Simulation summary

* TaMoSSe3 (P3m1): r²SCAN+D3(BJ)+SOC electronic density of states near the Fermi level (within about 0.2 eV) 0.366 states/eV per atom
* MnCuZn6 (P4/mmm, tetragonal), +2% biaxial strain in the (001) plane: optB88-vdW electronic density of states near the Fermi level (within about 0.2 eV) 0.325 states/eV per atom, maximum local spin moment 3.009 μ_B
* PtGaSi (P4/nmm, tetragonal): TASK electronic density of states near the Fermi level (within about 0.2 eV) 0.283 states/eV per atom
* YScAu2Ga2 (P-3m1, trigonal), on the lattice of YScCu2Ga2: DFT-LDA electronic density of states near the Fermi level (within about 0.2 eV) 0.378 states/eV per atom
* CaRuSi2 (P4/mmm, tetragonal): SCAN electronic density of states near the Fermi level (within about 0.2 eV) 0.530 states/eV per atom, mean carrier speed at the Fermi energy 3.272 10⁵ m/s
* Pt2SSe2Te (P3m1, trigonal): r²SCAN electronic density of states near the Fermi level (within about 0.2 eV) 0.236 states/eV per atom
* TiAuZn (P-3m1), on the lattice of TiRhZn: MS2 electronic density of states near the Fermi level (within about 0.2 eV) 0.503 states/eV per atom
* L12 YAl3 (Pm-3m): vdW-DF3-opt2 electronic density of states near the Fermi level (within about 0.2 eV) 0.321 states/eV per atom, mean carrier speed at the Fermi energy 7.786 10⁵ m/s